Simulation summary

r²SCAN+rVV10 gives the (0 0 1) surface of germanium(II) fluoride (space group P212121, No. 19) (F-terminated, with Ge beneath) a specific surface energy of 0.3 J m-2.

r2SCAN meta-GGA gives the (1 0 0) surface of weberite-type La3NbO7 (space group Pnma, No. 62) (terminated by a half-occupied layer of O, with LaNb, a half-occupied layer of O, La4O6 and 4 O beneath) a specific surface energy of 1.1 J m-2.

r2SCAN meta-GGA predicts that the (0 1 0) surface of Sc2Nb3Si4 (space group Pnma, No. 62) (Si-terminated, with Sc beneath) has a specific surface energy of 1.9 J m-2.

r2SCAN meta-GGA predicts that the (0 1 0) surface of TiTa2O6 (space group P-1, No. 2) (Ta-terminated, with Ti2O6 beneath) has a specific surface energy of 1.3 J m-2.

r2SCAN meta-GGA gives the (0 1 0) surface of lithium aluminium chloride (space group P21/c, No. 14) (terminated by 2 Cl (out of AlCl3), with AlCl (out of AlCl3) and Cl beneath) a specific surface energy of 0.0 J m-2.

r2SCAN meta-GGA predicts that the (1 1 0) surface of rock-salt thulium monoarsenide (space group Fm-3m, No. 225) (terminated by a half-occupied layer of TmAs, with TmAs beneath) has a specific surface energy of 1.2 J m-2.

r²SCAN+rVV10 predicts that the (1 3 1) surface of La6AsTe3S2 (space group C2/m, No. 12) (terminated by 3 La, with AsTe3S2 beneath) has a specific surface energy of 0.7 J m-2.

r2SCAN meta-GGA predicts that the (1 0 0) surface of Ba3ZnAl4 (space group Pmmn, No. 59) (Al-terminated, with Ba3ZnAl2 beneath) has a specific surface energy of 0.6 J m-2.